transition-state theory with Eckart tunneling on PBE0-D3(BJ)//ωB97X-D3(BJ) gives the gas-phase reaction Al(CH3CH(CH3)O)(CH3)2 + SiH3NHSiH3 → Al(N(SiH3)2)(CH3)2 + CH3CH(CH3)OH (second reactant: a molecular model of an imide bridge; surface modeled: silicon nitride) (remark: not checked against measurements; overstated, as the saddle lies below the reactants) a log10 of the rate constant in cm³ molecule⁻¹ s⁻¹ (100 °C, high-pressure limit) of -13.9, a log10 of the rate constant in cm³ molecule⁻¹ s⁻¹ (200 °C, high-pressure limit) of -13.1, a log10 of the rate constant in cm³ molecule⁻¹ s⁻¹ (300 °C, high-pressure limit) of -13.4 and a log10 of the rate constant in cm³ molecule⁻¹ s⁻¹ (400 °C, high-pressure limit) of -13.7. DFT-r2SCAN gives monoclinic (P21/c) Hf0.5Zr0.5O2 with Al on 6.25% of the cation sites and compensating vacancies on 1.56% of the O sites (clamped to the polar phase's (001) plane at +1% biaxial strain, in its own lowest orientation, one quasi-random Hf15Zr15Al2O63 cell) (remark: not checked against measurements) a shortest edge of the pseudocubic cell of 5.080 Å, a middle edge of the pseudocubic cell of 5.168 Å and a longest edge of the pseudocubic cell of 5.313 Å. r²SCAN+rVV10 gives the reaction MoCl5 → MoCl4* + Cl* at a full inhibitor layer of thiophene (bound by thiophene → C4H3S* + ½ H2; 3.9 per nm²), less one molecule per cell, on bare TiN(100) surface (supercell area of 1.78 nm²) (remark: not checked against measurements) an activation barrier (from the adsorbed state) of 0.26 eV. LC-ωPBE-D3(BJ)/SMD//B3LYP-D4 gives HF-induced splitting of VO(OH)₂-OVO(OH)₂ (V₂O₅ model cluster) at its V–O bond with H₃O⁺ as co-reactant under aqueous conditions (1 M pre-complexed etchant, +3 explicit H2O, new metal-ligand bond forms first) (remark: this method missed its lab check; the metal has fewer neighbors than in many solids, so may react far more easily than its film; the metal may hold too few waters; ωB97M-V's barriers on metals are below measured ones; forms with a further bridge, which can be much lower, were left out) a Gibbs energy barrier at 25 °C (largest rise from the reactants or any minimum reached first) of 46.0 kJ/mol and a log10 of the Eyring rate per bond in s⁻¹ (25 °C, 1 mol/L of preassociated etchant) of 4.7. r²SCAN+rVV10//rev-vdW-DF2 predicts that the reaction Ta(NH2)I3* → Ta(NH)I3* + H* on N-terminated ε-TaN(10-11) (remark: the same calculation in rev-vdW-DF2 missed its lab check; the barrier may be far too high, as the path may not begin at the reactant's lowest pose; no saddle was found on the path; a reactant or product has no intact minimum; further bonds break past the saddle) has an energy of the proposed path's top above the adsorbed reactant of 0.73 eV. PBE0-D3(BJ)//ωB97X-D3(BJ) predicts that the gas-phase dissociative electron attachment e⁻ + GeMe3(StBu) → GeMe2(StBu)⁻ + CH3 (remark: not checked against measurements) has a thermochemical threshold energy at 0 K of 1.49 eV. harmonic transition-state theory on r²SCAN+rVV10//rev-vdW-DF2 gives the bond scission of adsorbed CH₃C(O)CHC(CH₂)O that gives CH₃CCHC(CH₂)O* and O* on molybdenum (321) (remark: the same calculation in rev-vdW-DF2 missed its lab check on barriers) a log10 of the forward rate constant in s⁻¹ (200 °C) of 6.2, a log10 of the forward rate constant in s⁻¹ (300 °C) of 7.4, a log10 of the forward rate constant in s⁻¹ (400 °C) of 8.2 and a log10 of the backward rate constant in s⁻¹ (300 °C, per site at unit coverages) of -5.4. ωB97M-V//ωB97X-D3(BJ) gives the gas-phase dissociation Ta(NtBu)Br3⁺ → TaBr3 + NtBu⁺ (rearranged) (remark: not checked against measurements; a ground state's spin is unsure) a dissociation energy at 0 K of 3.24 eV. HISS predicts that a stack of HfO2/nitrided SiO2 on Si(001) (interface 3, the second interface of SiO2 with HfO2) (remark: one small model of the interface; the same calculation in HSE06 missed its lab check) has a valence band offset (VBM of amorphous SiO2 less that of amorphous HfO2) of -0.72 eV and a conduction band offset (CBM of amorphous HfO2 less that of amorphous SiO2) of -1.47 eV. r²SCAN+rVV10 gives one Ar atom in amorphous SiO2 with one OH group to six Si (modelled as Si36O75H6) (at one cell's bottleneck, centred 0.73 Å from the nearest atom of the undisturbed glass, closest contact Ar to H 2.52 Å, at the transition state) (remark: the glass is a bond-switching model) a Bader charge of Ar of 0.00 e, a largest displacement of an atom of the glass of 2.49 Å and a strain energy of the glass of 0.88 eV. r²SCAN-D4/SMD//B3LYP-D4 with 12 explicit outer waters gives the aqueous half-reaction [Ru(H2O)6]³⁺ + e⁻ ⇌ [Ru(H2O)6]²⁺ (remark: the method's mean absolute error on like measurements is 0.30 V; a structure keeps a stray imaginary mode) a standard reduction potential vs SHE of -0.23 V. LC-ωPBE-D3(BJ)/SMD//B3LYP-D4 gives aqueous Si–N hydrolysis of the Si(NH₂)₃-NHSi(OH)₃ cluster model of SiN_x with water as the attacking species (neat H₂O, associative path, 3 added explicit H₂O) (remark: this method missed its lab check; in ωB97M-V/SMD it lies below a neighboring minimum, so is no barrier from that side) a Gibbs energy of the third transition state relative to the separated reactants (H transfer, 25 °C) of 7.3 kJ/mol and a Gibbs energy of the fourth transition state relative to the separated reactants (H transfer, 25 °C) of 3.9 kJ/mol. RPBE//r²SCAN+rVV10 gives the etch step (*Si)(*SiH)2SiH + HCl(g) → (*Si)(*SiH)2SiCl + H2(g) (HCl replacing H) on Si(110):H (1 H per top Si) (in-plane cell area of 1.25 nm²) (remark: r2SCAN+rVV10 missed its lab check on barriers) an activation barrier (from the adsorbed state) of 1.49 eV, a transition-state energy (relative to the separated reactants) of 1.52 eV and a reverse barrier (from the adsorbed products) of 1.08 eV. HSE06-D3(BJ)//r²SCAN+rVV10 predicts that the reaction O-H* + Si2Cl6 → O-Si(SiCl3)Cl2* + HCl on amorphous SiO₂ film surface with an areal OH density of 4.1/nm² (supercell area of 1.45 nm²) (remark: r2SCAN+rVV10 missed its lab check on barriers; one patch of a glass that a learned potential made; the saddle may be that of another motion; the slab has a lower form) has an activation barrier (from the adsorbed state) of 0.92 eV and a transition-state energy (relative to the separated reactants) of -0.05 eV. ωB97M-V//ωB97X-D3(BJ) predicts that the gas-phase dissociation Si(OH)(OEt)2⁻ → Si(OEt)2 + OH⁻ (remark: not checked against measurements) has a dissociation energy at 0 K of 3.05 eV. r²SCAN+rVV10//rev-vdW-DF2 predicts that the reaction Co(CO)2* → Co(CO)* + CO* on Co/Si-terminated CoSi(100) precovered with 8.5 SiCl per nm² (1.17 nm² cell) (remark: this method puts whole depositions too far uphill; the layer rearranges into a higher form than its reference, and a lower one may exist; the search may have missed a lower arrangement of the layer; the slab's lower magnetic state isn't used) has a reaction energy (each species adsorbed separately) of -1.20 eV.